DFT results

crystal, space group, method, calculated band gap [eV]
parkerite-type Rh3Bi2S2, -, r2SCAN meta-GGA, 0.00
CaRhO3, "Cmcm, orthorhombic", DFT (PBEsol), 0.00